Relaxed structures from a DFT study of interstitial N at the coincidence interface of tetragonal MoSi2(110) with O-terminated α-quartz SiO2(0001)

They can include metastable forms and reference structures, such as a clean host or a free molecule. Learned potentials proposed many of the starting structures, and made any amorphous part.

A periodic cell (Mo47NO84Si129), relaxed in r2SCAN with the first 48 atoms held:
261
Lattice="13.5521 0 0 6.7438 11.755 0 -0.2335 0.089 22.9267" pbc="T T T"
Si 16.516 5.208 0.252
Si 14.206 8.975 0.281
Si 16.353 10.419 0.336
Si 7.395 2.476 0.444
Si 11.933 5.32 0.374
Si 7.378 5.059 0.493
Si 9.69 6.48 0.521
Si 7.354 10.395 0.459
Si 11.919 10.469 0.474
Mo 9.691 11.632 0.635
Si 2.939 2.711 0.666
Mo 9.672 3.852 0.741
Mo 14.16 3.919 0.703
Mo 7.372 7.801 0.739
Mo 16.52 7.82 0.676
Mo 18.681 11.581 0.721
Si 5.207 1.284 0.845
Mo 5.17 3.839 0.82
Si 14.221 6.475 0.783
Mo 11.906 7.844 0.814
Mo 14.148 11.671 0.774
Si 9.551 1.259 0.918
Si 5.196 6.381 0.853
Si 9.777 9.135 0.862
Si 18.684 9.075 0.961
Si 13.561 1.619 1.105
Si 11.735 5.017 20.385
Si 16.52 6.663 20.63
Si 7.005 3.799 20.745
Si 12.997 10.16 20.708
Si 10.858 0.272 20.845
Si 2.146 1.629 20.866
O 11.549 3.495 20.899
Si 7.978 8.313 20.953
O 2.802 5.294 21.49
O 13.618 8.91 21.526
O 2.365 0.235 21.636
O 16.378 7.924 21.607
O 7.434 2.557 21.688
O 6.739 5.064 21.739
O 11.591 6.006 21.662
O 17.234 10.795 21.851
O 12.468 11.173 21.883
O 11.331 1.356 22
O 8.478 7.139 22.009
O 7.2 9.367 21.969
O 1.94 2.75 22.056
Si 11.523 3.014 22.494
Si 4.032 0.558 2.946
Mo 1.803 1.88 2.884
Si 8.576 3.201 2.906
Si 13.051 3.305 2.924
Si 6.303 4.48 2.924
Si 10.808 4.5 2.853
Si 15.312 4.527 2.895
Mo 8.556 5.827 2.931
Si 10.823 7.131 2.941
Si 15.355 7.146 2.924
Si 8.518 8.411 2.938
Si 13.063 8.453 2.918
Si 8.554 11.033 2.894
Si 13.071 11.016 2.905
Si 17.55 11.03 2.891
Si 8.534 0.547 3.007
Mo 6.29 1.887 3.008
Mo 10.839 1.867 2.979
Si 4.049 3.226 2.963
Mo 4.036 5.83 3.008
Mo 13.074 5.84 2.958
Si 6.312 7.116 2.976
Si 17.537 8.42 3.023
Mo 6.298 9.724 3.016
Mo 10.789 9.742 3.024
Mo 15.328 9.725 3.012
Si 13.076 0.469 3.066
Si 0.677 1.248 5.216
Si 5.19 1.239 5.191
Si 9.721 1.251 5.194
Si 2.897 2.54 5.188
Si 7.437 2.546 5.214
Si 11.947 2.552 5.206
Mo 14.207 3.836 5.184
Mo 5.165 3.855 5.216
Mo 9.693 3.853 5.191
Si 2.898 5.164 5.222
Si 7.439 5.16 5.18
Si 11.942 5.163 5.201
Si 9.664 6.446 5.169
Si 5.147 6.461 5.207
Si 14.179 6.461 5.188
Mo 7.422 7.765 5.232
Mo 11.937 7.765 5.22
Si 5.166 9.079 5.245
Si 9.687 9.08 5.221
Si 14.199 9.086 5.21
Si 11.935 10.372 5.241
Si 16.432 10.369 5.228
Mo 9.655 11.701 5.214
Mo 14.183 11.691 5.231
Mo 18.709 11.683 5.238
Mo 16.448 7.766 5.25
Si 7.414 10.36 5.252
Si 4.048 0.559 7.437
Si 8.579 0.613 7.442
Mo 6.305 1.902 7.45
Mo 10.821 1.919 7.44
Si 10.798 7.094 7.423
Si 13.066 0.598 7.469
Mo 1.783 1.886 7.464
Si 4.049 3.208 7.452
Si 8.582 3.204 7.488
Si 13.067 3.186 7.523
Si 6.289 4.501 7.465
Si 10.814 4.468 7.517
Si 15.322 4.491 7.514
Mo 4.019 5.82 7.461
Mo 8.543 5.782 7.454
Mo 13.083 5.777 7.461
Si 6.283 7.113 7.484
Si 15.318 7.134 7.457
Si 8.549 8.397 7.493
Si 13.061 8.428 7.53
Mo 6.281 9.702 7.5
Mo 10.806 9.723 7.486
Mo 15.313 9.747 7.497
Si 8.534 11.011 7.508
Si 13.063 11.036 7.538
Si 17.587 11.046 7.5
Si 17.605 8.452 7.569
Si 5.141 1.286 9.632
Mo 5.135 3.869 9.6
Mo 11.913 7.595 9.616
Mo 18.722 11.678 9.649
Mo 7.43 0.058 9.672
Si 0.606 1.242 9.68
Si 9.821 1.282 9.71
Si 2.932 2.444 9.661
Si 7.372 2.602 9.711
Si 12.036 5.029 9.746
Si 7.451 5.1 9.706
Si 2.938 5.237 9.726
Si 9.703 6.399 9.655
Si 14.168 6.444 9.705
Si 5.107 6.471 9.731
Mo 7.43 7.702 9.717
Mo 16.397 7.858 9.732
Si 9.722 8.984 9.722
Si 16.438 10.505 9.745
Mo 9.627 11.63 9.687
Mo 9.727 3.836 9.776
Mo 14.303 3.794 9.787
Si 7.391 10.309 9.779
Si 14.259 9.257 9.99
Si 11.897 10.452 9.971
Mo 5.141 9.122 10.198
Mo 11.946 2.504 10.805
N 12.748 9.19 11.006
Si 6.786 0.613 11.91
O 10.025 3.672 11.926
Si 15.576 3.972 11.879
Si 7.616 6.725 11.919
Si 8.915 11.398 11.936
Si 12.291 7.74 11.964
Si 16.66 8.747 11.951
O 3.482 3.292 12.36
O 5.433 1.371 12.486
O 18.269 8.82 12.523
O 12.464 2.042 12.619
O 0.814 0.121 12.694
O 8.727 5.852 12.721
O 13.594 7.18 12.79
O 6.318 6.688 12.942
O 15.811 9.693 12.948
O 9.535 10.291 12.927
O 15.266 5.045 13.061
O 11.181 8.13 13.086
O 7.631 0.241 13.247
Si 9.406 4.435 13.208
Si 4.491 2.419 13.318
Si 13.366 1.074 13.554
Si 5.546 7.928 13.642
Si 14.312 6.14 13.797
Si 10.432 9.33 13.848
O 8.205 3.607 13.989
Si 15.239 10.82 13.96
O 5.522 3.39 14.091
O 3.497 1.586 14.293
O 10.566 4.812 14.285
O 6.687 8.862 14.311
O 12.38 0.153 14.455
O 14.382 1.905 14.527
O 11.552 10.28 14.522
O 13.178 5.341 14.612
O 4.427 7.367 14.649
O 15.313 7 14.74
O 16.488 11.504 14.683
O 9.381 8.621 14.84
Si 6.897 3.535 14.96
O 14.218 10.089 14.966
Si 2.248 1.832 15.316
Si 11.746 5.128 15.338
Si 7.878 8.72 15.418
Si 17.87 11.776 15.465
Si 16.685 7.106 15.593
Si 12.743 10.236 15.617
O 6.732 4.896 15.817
O 6.986 2.267 15.976
O 2.455 3.263 16.012
O 11.404 6.484 16.164
O 7.616 7.362 16.209
O 10.918 1.404 16.261
O 11.919 3.873 16.347
O 2.291 0.619 16.381
O 3.378 5.724 16.382
O 7.818 10.014 16.358
O 12.667 11.612 16.443
O 12.503 8.93 16.506
O 18.129 10.53 16.47
O 16.554 8.372 16.588
Si 7.261 5.965 16.903
Si 6.553 1.188 17.109
Si 2.715 4.43 17.093
Si 11.336 2.636 17.207
Si 11.953 7.59 17.21
Si 8.479 11.149 17.283
Si 17.352 9.491 17.45
O 8.618 5.383 17.552
O 14.839 4.857 17.72
O 7.909 0.758 17.899
O 10.01 3.144 17.986
O 6.093 6.289 17.974
O 13.231 6.995 17.989
O 5.394 1.783 18.073
O 12.484 2.099 18.217
O 3.752 3.882 18.193
O 10.719 8.059 18.157
O 9.695 10.533 18.166
O 7.263 11.681 18.186
O 4.918 8.724 18.346
O 16.255 10.342 18.296
Si 9.351 4.465 18.653
Si 14.174 5.926 18.744
Si 4.539 2.763 19.049
Si 5.559 7.392 19.041
Si 15.335 11.505 18.966
Si 13.242 0.966 19.085
Si 10.347 9.346 19.071
O 10.559 5.326 19.311
O 15.378 6.703 19.473
O 8.221 4.051 19.72
O 13.212 5.12 19.752
O 11.717 9.819 19.777
O 14.137 10.84 19.802
O 9.569 0.621 19.942
O 3.43 1.951 19.916
O 4.432 6.679 19.927
O 6.866 7.811 19.913
O 18.892 11.826 19.898
O 0.754 1.694 20.049
O 5.608 3.503 19.996
O 9.245 8.917 20.183

A periodic cell (Mo47NO84Si129), relaxed in r2SCAN with the first 48 atoms held:
261
Lattice="13.5521 0 0 6.7438 11.755 0 -0.2335 0.089 22.9267" pbc="T T T"
Si 16.516 5.208 0.252
Si 14.206 8.975 0.281
Si 16.353 10.419 0.336
Si 7.395 2.476 0.444
Si 11.933 5.32 0.374
Si 7.378 5.059 0.493
Si 9.69 6.48 0.521
Si 7.354 10.395 0.459
Si 11.919 10.469 0.474
Mo 9.691 11.632 0.635
Si 2.939 2.711 0.666
Mo 9.672 3.852 0.741
Mo 14.16 3.919 0.703
Mo 7.372 7.801 0.739
Mo 16.52 7.82 0.676
Mo 18.681 11.581 0.721
Si 5.207 1.284 0.845
Mo 5.17 3.839 0.82
Si 14.221 6.475 0.783
Mo 11.906 7.844 0.814
Mo 14.148 11.671 0.774
Si 9.551 1.259 0.918
Si 5.196 6.381 0.853
Si 9.777 9.135 0.862
Si 18.684 9.075 0.961
Si 13.561 1.619 1.105
Si 11.735 5.017 20.385
Si 16.52 6.663 20.63
Si 7.005 3.799 20.745
Si 12.997 10.16 20.708
Si 10.858 0.272 20.845
Si 2.146 1.629 20.866
O 11.549 3.495 20.899
Si 7.978 8.313 20.953
O 2.802 5.294 21.49
O 13.618 8.91 21.526
O 2.365 0.235 21.636
O 16.378 7.924 21.607
O 7.434 2.557 21.688
O 6.739 5.064 21.739
O 11.591 6.006 21.662
O 17.234 10.795 21.851
O 12.468 11.173 21.883
O 11.331 1.356 22
O 8.478 7.139 22.009
O 7.2 9.367 21.969
O 1.94 2.75 22.056
Si 11.523 3.014 22.494
Si 4.031 0.562 2.941
Mo 1.803 1.885 2.885
Si 8.578 3.204 2.908
Si 13.054 3.308 2.926
Si 6.305 4.482 2.925
Si 10.81 4.502 2.853
Si 15.314 4.53 2.897
Mo 8.557 5.826 2.936
Si 10.824 7.131 2.937
Si 15.358 7.147 2.921
Si 8.516 8.411 2.932
Si 13.064 8.453 2.913
Si 8.553 11.035 2.887
Si 13.073 11.019 2.9
Si 17.551 11.033 2.886
Si 8.535 0.55 3.005
Mo 6.29 1.894 3.011
Mo 10.837 1.872 2.984
Si 4.05 3.23 2.964
Mo 4.04 5.83 3.015
Mo 13.078 5.842 2.963
Si 6.313 7.115 2.975
Si 17.536 8.42 3.02
Mo 6.298 9.726 3.015
Mo 10.789 9.744 3.017
Mo 15.329 9.726 3.011
Si 13.075 0.471 3.064
Si 5.192 1.243 5.184
Si 0.675 1.259 5.207
Si 9.721 1.254 5.198
Si 2.897 2.547 5.19
Si 7.437 2.546 5.217
Si 11.948 2.556 5.212
Mo 14.21 3.849 5.2
Mo 5.168 3.863 5.236
Mo 9.697 3.856 5.208
Si 2.907 5.171 5.229
Si 7.448 5.165 5.189
Si 11.948 5.168 5.207
Si 5.149 6.465 5.214
Si 9.671 6.451 5.164
Si 14.182 6.467 5.185
Mo 7.424 7.765 5.231
Mo 11.938 7.768 5.221
Si 5.169 9.085 5.234
Si 9.681 9.083 5.198
Si 14.205 9.09 5.195
Si 7.412 10.369 5.243
Si 11.931 10.38 5.219
Si 16.434 10.374 5.21
Mo 9.653 11.711 5.202
Mo 14.182 11.693 5.234
Mo 18.704 11.692 5.232
Mo 16.456 7.764 5.261
Si 4.037 0.574 7.412
Si 8.577 0.595 7.455
Si 13.065 0.601 7.46
Mo 1.778 1.909 7.456
Mo 6.306 1.889 7.468
Mo 10.822 1.914 7.453
Si 4.057 3.215 7.473
Si 8.598 3.183 7.487
Si 13.065 3.197 7.533
Si 6.294 4.489 7.468
Si 10.832 4.478 7.522
Si 15.328 4.502 7.53
Mo 4.045 5.832 7.521
Mo 8.563 5.787 7.464
Mo 13.086 5.807 7.487
Si 6.311 7.138 7.487
Si 10.803 7.102 7.452
Si 15.329 7.141 7.462
Si 8.543 8.418 7.479
Si 13.053 8.428 7.478
Si 17.608 8.476 7.541
Mo 6.283 9.73 7.468
Mo 10.79 9.726 7.453
Mo 15.313 9.744 7.493
Si 8.517 11.03 7.475
Si 13.05 11.041 7.494
Si 17.588 11.045 7.495
Si 5.114 1.255 9.628
Si 2.926 2.456 9.643
Si 7.618 4.878 9.586
Mo 9.589 11.683 9.637
Mo 18.711 11.665 9.647
Si 9.8 1.258 9.717
Si 14.139 1.262 9.67
Mo 5.186 3.84 9.659
Si 9.665 6.444 9.747
Si 14.175 6.472 9.715
Si 5.1 6.683 9.684
Mo 7.423 7.753 9.702
Mo 11.931 7.756 9.665
Mo 16.441 7.853 9.731
Si 9.705 9.062 9.709
Si 7.386 10.328 9.747
Si 16.405 10.483 9.748
Mo 14.122 11.72 9.691
Si 7.381 2.48 9.763
Mo 9.773 3.812 9.779
Mo 14.305 3.812 9.786
Si 12.039 5.078 9.756
Si 2.951 5.263 9.793
Si 14.172 9.142 9.767
Si 11.834 10.372 9.75
Mo 18.704 9.216 10.383
N 6.409 5.7 10.576
Mo 11.973 2.484 10.789
Si 6.725 0.536 11.913
O 10.006 3.64 11.939
Si 15.632 3.989 11.86
Si 7.324 6.577 11.906
Si 8.928 11.389 11.902
Si 12.267 7.602 11.992
Si 16.584 8.758 11.961
O 3.523 3.266 12.323
O 5.38 1.297 12.48
O 12.489 1.989 12.597
O 18.188 8.925 12.588
O 0.854 0.058 12.743
O 8.459 5.686 12.669
O 13.574 7.01 12.763
O 9.636 10.253 12.805
O 15.669 9.65 12.947
O 6.143 6.751 13.035
O 15.284 4.953 13.133
Si 9.323 4.392 13.192
O 11.301 8.136 13.183
O 7.591 0.238 13.252
Si 4.489 2.385 13.31
Si 13.379 1.038 13.556
Si 5.458 8.029 13.72
Si 14.296 6.035 13.84
Si 10.455 9.349 13.841
Si 15.202 10.823 13.963
O 5.544 3.348 14.059
O 8.231 3.498 14.056
O 10.486 4.905 14.226
O 3.487 1.589 14.299
O 6.635 8.938 14.358
O 12.39 0.148 14.488
O 14.377 1.902 14.516
O 11.536 10.328 14.541
O 13.13 5.266 14.631
O 16.504 11.491 14.596
O 4.326 7.502 14.727
O 15.24 6.96 14.78
O 9.348 8.675 14.791
Si 6.891 3.448 14.976
O 14.209 10.14 15.029
Si 2.231 1.792 15.319
Si 11.668 5.085 15.313
Si 7.857 8.692 15.412
Si 17.851 11.72 15.453
Si 16.607 7.095 15.644
Si 12.716 10.217 15.65
O 6.928 2.147 15.946
O 6.715 4.781 15.874
O 2.431 3.184 16.089
O 7.62 7.25 16.053
O 11.801 3.772 16.246
O 11.369 6.407 16.208
O 2.258 0.512 16.306
O 10.864 1.287 16.339
O 3.361 5.673 16.338
O 12.475 8.844 16.425
O 18.061 10.416 16.394
O 7.812 9.878 16.486
O 12.613 11.526 16.576
O 16.437 8.298 16.71
Si 7.258 5.923 16.875
Si 6.515 1.139 17.144
Si 2.698 4.407 17.104
Si 11.286 2.579 17.202
Si 11.927 7.549 17.208
Si 8.462 11.105 17.296
Si 17.305 9.451 17.462
O 8.622 5.386 17.551
O 14.825 4.868 17.712
O 7.892 0.765 17.922
O 6.107 6.323 17.94
O 9.984 3.121 17.997
O 13.21 6.995 18.008
O 5.371 1.791 18.082
O 10.702 8.07 18.141
O 12.475 2.114 18.205
O 3.741 3.906 18.221
O 9.694 10.558 18.201
O 7.246 11.697 18.16
O 4.903 8.722 18.348
O 16.261 10.363 18.305
Si 9.348 4.46 18.651
Si 14.167 5.93 18.75
Si 5.559 7.393 19.034
Si 15.334 11.514 18.979
Si 13.236 0.979 19.074
Si 4.53 2.776 19.06
Si 10.346 9.349 19.075
O 10.566 5.318 19.3
O 15.375 6.703 19.476
O 8.219 4.061 19.723
O 13.216 5.115 19.76
O 11.723 9.808 19.774
O 14.14 10.839 19.81
O 12.144 0.082 19.89
O 3.43 1.956 19.924
O 4.432 6.671 19.916
O 6.863 7.812 19.912
O 9.565 0.632 19.953
O 0.758 1.693 20.037
O 5.608 3.51 19.999
O 9.249 8.911 20.187

A periodic cell (Mo47NO84Si129), relaxed in r2SCAN with the first 48 atoms held:
261
Lattice="13.5521 0 0 6.7438 11.755 0 -0.2335 0.089 22.9267" pbc="T T T"
Si 16.516 5.208 0.252
Si 14.206 8.975 0.281
Si 16.353 10.419 0.336
Si 7.395 2.476 0.444
Si 11.933 5.32 0.374
Si 7.378 5.059 0.493
Si 9.69 6.48 0.521
Si 7.354 10.395 0.459
Si 11.919 10.469 0.474
Mo 9.691 11.632 0.635
Si 2.939 2.711 0.666
Mo 9.672 3.852 0.741
Mo 14.16 3.919 0.703
Mo 7.372 7.801 0.739
Mo 16.52 7.82 0.676
Mo 18.681 11.581 0.721
Si 5.207 1.284 0.845
Mo 5.17 3.839 0.82
Si 14.221 6.475 0.783
Mo 11.906 7.844 0.814
Mo 14.148 11.671 0.774
Si 9.551 1.259 0.918
Si 5.196 6.381 0.853
Si 9.777 9.135 0.862
Si 18.684 9.075 0.961
Si 13.561 1.619 1.105
Si 11.735 5.017 20.385
Si 16.52 6.663 20.63
Si 7.005 3.799 20.745
Si 12.997 10.16 20.708
Si 10.858 0.272 20.845
Si 2.146 1.629 20.866
O 11.549 3.495 20.899
Si 7.978 8.313 20.953
O 2.802 5.294 21.49
O 13.618 8.91 21.526
O 2.365 0.235 21.636
O 16.378 7.924 21.607
O 7.434 2.557 21.688
O 6.739 5.064 21.739
O 11.591 6.006 21.662
O 17.234 10.795 21.851
O 12.468 11.173 21.883
O 11.331 1.356 22
O 8.478 7.139 22.009
O 7.2 9.367 21.969
O 1.94 2.75 22.056
Si 11.523 3.014 22.494
Si 4.018 0.563 2.945
Mo 1.79 1.884 2.893
Si 8.561 3.203 2.905
Si 13.041 3.304 2.925
Si 6.287 4.48 2.935
Si 10.795 4.5 2.856
Si 15.301 4.526 2.902
Mo 8.542 5.825 2.937
Si 10.809 7.129 2.936
Si 15.345 7.145 2.921
Si 8.504 8.409 2.934
Si 13.05 8.451 2.915
Si 8.541 11.036 2.889
Si 13.058 11.02 2.9
Si 17.537 11.031 2.881
Si 8.521 0.552 3.004
Mo 6.274 1.892 3.014
Mo 10.822 1.869 2.986
Si 4.035 3.228 2.97
Mo 4.024 5.828 3.016
Mo 13.064 5.836 2.961
Si 6.299 7.114 2.979
Si 17.525 8.418 3.02
Mo 6.285 9.725 3.015
Mo 10.774 9.745 3.021
Mo 15.314 9.725 3.005
Si 13.062 0.473 3.066
Si 5.164 1.247 5.196
Si 0.654 1.255 5.215
Si 9.692 1.254 5.196
Si 2.873 2.545 5.212
Si 7.407 2.55 5.226
Si 11.92 2.554 5.213
Mo 14.182 3.838 5.206
Mo 5.137 3.86 5.241
Mo 9.666 3.856 5.201
Si 7.416 5.16 5.194
Si 11.921 5.163 5.201
Si 16.43 5.166 5.244
Si 9.64 6.448 5.173
Si 5.124 6.458 5.222
Si 14.16 6.464 5.183
Mo 7.399 7.763 5.233
Mo 11.915 7.764 5.213
Si 5.146 9.079 5.235
Si 9.659 9.079 5.2
Si 14.181 9.091 5.192
Si 7.392 10.36 5.242
Si 11.91 10.379 5.223
Si 16.41 10.373 5.203
Mo 9.627 11.71 5.214
Mo 14.157 11.696 5.227
Mo 18.682 11.685 5.231
Mo 16.431 7.763 5.252
Si 4.003 0.574 7.437
Si 13.019 0.587 7.439
Mo 10.776 1.919 7.445
Si 10.777 7.109 7.437
Si 8.538 0.61 7.454
Mo 1.748 1.895 7.494
Mo 6.266 1.893 7.471
Si 4.003 3.213 7.527
Si 8.535 3.207 7.499
Si 13.012 3.189 7.546
Si 6.247 4.496 7.5
Si 10.766 4.48 7.499
Si 15.271 4.478 7.542
Mo 3.978 5.819 7.512
Mo 8.516 5.79 7.478
Mo 13.041 5.812 7.47
Si 6.264 7.117 7.49
Si 15.291 7.147 7.458
Si 8.522 8.402 7.488
Si 13.037 8.43 7.472
Si 17.582 8.469 7.534
Mo 6.25 9.7 7.483
Mo 10.774 9.712 7.451
Mo 15.284 9.754 7.472
Si 8.492 11.008 7.477
Si 13.023 11.046 7.489
Si 17.546 11.044 7.485
Si 14.05 1.179 9.609
Mo 9.573 11.601 9.633
Mo 18.658 11.651 9.629
Si 5.112 1.226 9.664
Si 9.756 1.283 9.699
Si 7.331 2.574 9.734
Mo 5.106 3.829 9.667
Mo 14.069 3.773 9.738
Si 7.422 5.102 9.742
Si 11.934 5.096 9.68
Si 9.687 6.438 9.673
Si 14.16 6.439 9.689
Si 5.158 6.512 9.711
Mo 7.44 7.716 9.722
Mo 11.949 7.733 9.659
Mo 16.426 7.905 9.707
Si 9.72 9.017 9.736
Si 11.835 10.353 9.738
Si 16.371 10.499 9.739
Mo 14.107 11.74 9.687
Si 2.925 2.307 9.849
Mo 9.673 3.863 9.756
Si 14.17 9.152 9.76
Si 7.344 10.312 9.767
Si 16.466 5.412 9.853
Mo 18.655 9.151 10.227
Mo 11.887 2.532 10.738
N 1.901 3.002 11.092
Si 2.747 4.272 11.843
Si 6.838 0.568 11.928
O 10.121 3.697 11.911
Si 7.689 6.724 11.912
Si 8.952 11.389 11.911
Si 12.34 7.6 11.989
Si 16.679 8.739 11.956
O 4.179 3.652 12.389
O 12.56 2.059 12.524
O 18.294 8.77 12.529
O 5.518 1.31 12.566
O 0.883 0.099 12.727
O 8.832 5.883 12.714
O 13.637 6.974 12.756
O 6.402 6.674 12.945
O 9.655 10.291 12.865
O 15.451 4.994 13.032
O 15.861 9.702 12.959
O 7.797 0.308 13.214
Si 9.567 4.493 13.207
O 11.443 8.243 13.177
Si 4.738 2.481 13.385
Si 13.413 1.103 13.512
Si 5.609 7.903 13.639
Si 14.474 6.046 13.793
Si 10.496 9.359 13.861
Si 15.294 10.837 13.962
O 8.449 3.667 14.101
O 3.495 1.795 14.172
O 10.791 4.935 14.189
O 5.8 3.239 14.299
O 6.723 8.863 14.312
O 12.383 0.195 14.395
O 14.39 1.919 14.536
O 13.394 5.26 14.692
O 15.429 7.013 14.678
O 4.53 7.316 14.671
O 9.401 8.562 14.733
O 11.48 10.353 14.662
O 16.518 11.464 14.769
O 14.18 10.116 14.874
Si 7.154 3.612 15.086
Si 2.284 1.944 15.266
Si 11.901 5.199 15.333
Si 7.939 8.787 15.393
Si 11.182 0.071 15.467
Si 16.761 7.146 15.593
Si 12.772 10.347 15.636
O 6.888 5.062 15.753
O 2.462 3.384 15.955
O 11.589 6.621 16.067
O 10.971 1.491 16.201
O 7.277 2.471 16.232
O 7.966 10.172 16.193
O 12.788 11.806 16.314
O 2.41 0.757 16.372
O 11.916 3.98 16.394
O 7.677 7.536 16.352
O 3.395 5.809 16.468
O 16.626 8.472 16.506
O 18.219 10.628 16.529
O 12.602 9.097 16.627
Si 7.329 6.078 16.925
Si 2.718 4.482 17.104
Si 6.659 1.289 17.155
Si 11.351 2.696 17.199
Si 12.026 7.697 17.202
Si 8.549 11.263 17.223
Si 17.415 9.544 17.441
O 8.665 5.461 17.58
O 14.832 4.886 17.722
O 7.949 0.737 17.951
O 10.009 3.168 17.976
O 6.112 6.302 17.966
O 13.249 7.057 18.027
O 5.436 1.814 18.084
O 10.73 8.114 18.095
O 7.284 11.751 18.097
O 12.484 2.137 18.214
O 3.74 3.875 18.187
O 9.702 10.59 18.158
O 4.948 8.732 18.332
O 16.301 10.341 18.315
Si 9.353 4.484 18.657
Si 14.17 5.95 18.752
Si 5.563 7.394 19.038
Si 10.34 9.377 19.048
Si 15.362 11.478 18.997
Si 13.246 0.982 19.054
Si 4.542 2.771 19.053
O 10.556 5.337 19.326
O 15.378 6.714 19.481
O 8.206 4.051 19.7
O 13.206 5.129 19.744
O 11.708 9.83 19.779
O 14.156 10.805 19.808
O 12.144 0.088 19.871
O 3.433 1.949 19.913
O 4.425 6.682 19.909
O 6.858 7.802 19.928
O 9.561 0.624 19.971
O 0.758 1.681 20.041
O 5.594 3.517 20.014
O 9.231 8.915 20.145
